cerium nickel protactinium sulfide (CeNiPaS4) [P-1] | r2SCAN meta-GGA | μ_Ce: 0.94 Bohr magnetons | μ_Ni: -0.08 Bohr magnetons | μ_Pa: 0.09 Bohr magnetons